Crystal & System & Theory & Remark & Log10 of the uptake rate on H-terminated Si over that on SiO2 (150 °C) \\
\hline
Si(100)-(2×1) surface with two H per dimer (one on each atom) versus an amorphous SiO2 surface with 4.1 OH sites per nm² & initial uptake of tricarbonyl(trimethylenemethane)ruthenium after the inhibitor acetic acid (100 Pa; a layer with a one-molecule gap in each cell wherever it stays), precursor partial pressure 10 Pa & transition-state theory on HSE06-D3(BJ)//r2SCAN+rVV10 (no better than guessing on published processes) & r2SCAN+rVV10 missed its lab check on sticking probabilities; first steps on ideal surfaces, not a film's selectivity; one patch of a glass that a learned potential made; the reference surface relaxed to a lower form; the slab has a lower form; this approach missed its lab check on selectivity; uptake on H-terminated Si is rough & -1.5 \\